First-principles data

We ran r²SCAN on Tb2AlTe in Cmcm and found that its volumetric mass density is 7.16 g/cc, its signed distance to the hull of all other phases (positive above) is -16 meV/atom and its electronic density of states at the Fermi level N(EF) is 0.60 per eV per atom.
When Li4CrO5 in C2/c is calculated with r²SCAN, the calculated energy band gap is 1.5 eV.
When the (0 0 1) facet of SrGeSe2 in P21/c is calculated with r²SCAN, the E_surf is 0.4 J m⁻².
We ran r²SCAN on perovskite InCrO3 and found that its shear modulus G is 99 GPa and its modulus of elasticity is 256 GPa.
When ordered FeGa0.2Al0.8 in P4/mmm (treated as non-magnetic) is calculated with r²SCAN, the volume is 12 Å3/atom.
When the (0001) facet of La2EuO3 in P-3m1 is calculated with r2SCAN+rVV10, the work function Φ is 2.9 eV.
When the (0001) facet of CdC2S2O6F6 in R-3 is calculated with r2SCAN+rVV10, the electron affinity at the semilocal level is 2.12 eV and the ionisation energy I at the semilocal level is 8.00 eV.
We ran r²SCAN on the (1 0 0) facet of Ba24Sr11CuO36 in Pm (remark: may be polar) and found that its E_surf is 0.5 J m⁻².
We ran RPBE on the (0 0 1) facet of BaFe2As2 in I4/mmm (slab: large) and found that its RPBE adsorption energy of N is 1.23 eV.
We ran r2SCAN+rVV10 on ScVSi in Immm and found that its volumetric mass density is 4.11 g/cc, its signed distance to the hull of all other phases (positive above) is 39 meV/atom, its cohesive energy (E_coh) is 5.32 eV atom⁻¹ and its electronic density of states at the Fermi level N(EF) is 0.53 per eV per atom.
When TiWP2 in Imm2 is calculated with r²SCAN, the volumetric mass density is 8.29 g/cc, the signed distance to the hull of all other phases (positive above) is -9 meV/atom, the cohesive energy (E_coh) is 5.74 eV atom⁻¹ and the electronic density of states at the Fermi level N(EF) is 0.08 per eV per atom.
When B33 ZrNi in Cmcm is calculated with r²SCAN, the calculated energy band gap is 0.0 eV. Experiment gives ZrNi (Cmcm) a band gap of 0 eV (CrB type, a metal, no gap).